Calculated properties

optB88-vdW gives the (10-10) face of MgYRh in P-62m, no. 189 (6.3 Å film) an electronic DOS in a window of about ±0.2 eV centered on the Fermi energy of 0.439 states/eV per atom.